Simulation summary

With DFT-LDA, we obtain for EuGe2-type CaSi2 a near-Fermi-level density of states (DOS, window half-width ≈ 0.2 eV) of 0.208 states/eV per atom, an average Fermi velocity of 6.452 10⁵ m/s, a directionally averaged bare plasma frequency of 3.532 eV, a Drude plasma frequency for light polarized in the basal plane of 3.842 eV, a c-axis Drude plasma frequency of 2.812 eV and an orientationally averaged ρλ figure of merit of 28.36 10⁻¹⁶ Ω m².
Calculations on NbV3Si4 in Pmmm with r2SCAN meta-GGA yield a near-Fermi-level density of states (DOS, window half-width ≈ 0.2 eV) of 0.626 states/eV per atom.
Calculations on PdNiGe2 in Pmn21 with GGA-PBE yield a near-Fermi-level density of states (DOS, window half-width ≈ 0.2 eV) of 0.307 states/eV per atom.
With GGA-PBEsol, we obtain for Cu3Zn2Al5 in Cm (uniaxial [001] strain of +2.4%, laterally clamped) a near-Fermi-level density of states (DOS, window half-width ≈ 0.2 eV) of 0.289 states/eV per atom, a strain energy of 3.431 meV per atom and a uniaxial stress σ (positive in tension) of 3.021 GPa.
Calculations on RuTi2 in Fm-3m with GGA-PBEsol yield a near-Fermi-level density of states (DOS, window half-width ≈ 0.2 eV) of 1.482 states/eV per atom.
With WC, we obtain for Ti3Co3Ge2Si in P-6 (-1.5% biaxial strain in the (10-10) plane) a near-Fermi-level density of states (DOS, window half-width ≈ 0.2 eV) of 0.803 states/eV per atom.
Calculations on HfTaTi2Si4 in Pmmm with MS2 yield a near-Fermi-level density of states (DOS, window half-width ≈ 0.2 eV) of 0.529 states/eV per atom.
With GGA-PBE, we obtain for a 2D sheet of ordered WS0.25Te1.75 a near-Fermi-level density of states (DOS, window half-width ≈ 0.2 eV) of 0.186 states/eV per atom.